formula & space group & system & theory & result & observed \\
\hline
hexagonal Ca$_2$LuN$_2$ & P6$_3$/mmc & - & DFT-r2SCAN & density 4.89 g/cm³; energy above competing phases 37 meV/atom; cohesive energy 4.94 eV/atom; states at Fermi level 0.14 per eV per atom & - \\
cubic Rb$_2$RuTaO$_6$ & Fm-3m & - & DFT-r2SCAN & formation energy -2.0 eV per atom & - \\
orthorhombic LuNi$_2$Al$_5$ & Immm & - & DFT-PBE & magnetic moment 0.0 μB per atom & - \\
CuPdPtS3 & Imm2 & compare: mixture & LDA against the same mixture & energy in LDA above the mixture of its competing phases 31 meV per atom & - \\
VN & R-3m & - & DFT-PBE & formation energy -1.1 eV per atom & VN (face centred cubic, Fm-3m): formation enthalpy -218 kJ/mol, or -1.13 eV/atom \\
ZnFeO2 & Fdd2 & - & r2SCAN+U+rVV10 & magnetic moment 0.0 μB per atom & - \\
Li3PaO4 & I4/mmm & - & DFT-r2SCAN & magnetic moment 0.0 μB per atom & - \\
hexagonal HfFeGe & P-62m & - & DFT-r2SCAN & largest atomic moment 2.30 μB; magnetisation 0.00 T; size of the spin polarisation at Fermi level 0.0 %; lead of parallel spins over the best other order -85 meV per magnetic atom & - \\
monoclinic Li$_{10}$Mn$_2$O$_7$ & C2 & - & DFT-PBE & largest atomic moment 3.57 μB; magnetisation 0.00 T; lead of parallel spins over the best other order -311 meV per magnetic atom & - \\
monoclinic V$_5$W$_7$Os$_4$ & P2 & - & DFT-PBE & volume 15 Å³ per atom & - \\
orthorhombic LiLuO$_2$ & Pnma & - & DFT-r2SCAN & volume 12 Å³ per atom & - \\
tetragonal Sr$_9$Mn$_2$Bi$_6$O$_2$ & P4mm & - & DFT-r2SCAN & largest atomic moment 4.38 μB; magnetisation 0.00 T; size of the spin polarisation at Fermi level 0.0 %; lead of parallel spins over the best other order -161 meV per magnetic atom & - \\
cubic Ca$_2$PdAu & Fm-3m & - & DFT-r2SCAN & formation energy -0.7 eV per atom & - \\
tetragonal Cd₃AsBr₃ & P4̄m2, No. 115 & - & DFT-r2SCAN & formation energy -0.7 eV per atom & - \\
Na2H4TeO6 & Fdd2 & - & r2SCAN+rVV10 & volume 10 Å³ per atom & - \\
tetragonal ZnBeSe$_2$ & I-42d & - & DFT-HSE06 & formation energy -0.9 eV per atom & - \\
trigonal BaSrI$_3$ & P3m1 & - & r2SCAN+rVV10 & volume 42 Å³ per atom & - \\
tetragonal Rb$_2$MnPdF$_6$ & P4/mmm & - & r2SCAN+U & volume 16 Å³ per atom & - \\
rhombohedral PrAg₄Ge & R3m, No. 160 & - & DFT-r2SCAN & density 8.89 g/cm³; energy above competing phases 205 meV/atom; states at Fermi level 0.79 per eV per atom & - \\
monoclinic CeVB$_3$ & P2$_1$/m & - & DFT-r2SCAN & density 6.80 g/cm³; energy above competing phases 41 meV/atom; cohesive energy 6.10 eV/atom; states at Fermi level 0.56 per eV per atom & - \\
tetragonal NaMnF$_4$ & I4$_1$md & - & DFT-r2SCAN & magnetic moment 0.7 μB per atom & - \\
matlockite-type barium fluoride iodide & P4/nmm & - & r2SCAN+rVV10 & density 5.50 g/cm³; energy above competing phases -72 meV/atom; cohesive energy 4.76 eV/atom & BaIF (P4/nmm): density 5.45 g/cm³ (Eu-doped) \\
CrZrF6 & P-1 & - & r2SCAN+U & shear modulus 14.1 GPa; Young's modulus 26 GPa & - \\
cubic ScRh$_2$Cu & Fm-3m & - & DFT-r2SCAN & centre of the filled Cu d states -2.38 eV & - \\